DFT results

Q: What does r²SCAN+U+rVV10 give for CrO(PO₄) (P4/n, #85)?
A: The electron density of states mass is 3.6 m_e, the effective density of conduction states at 300 K is 1.7e+20 per cm³, the distance to the next conduction band of its spin is 0.00 eV, the distance to the conduction bottom of the other spin is 0.85 eV, the hole mass is 6.9 m_e and the hole density of states mass is 16 m_e.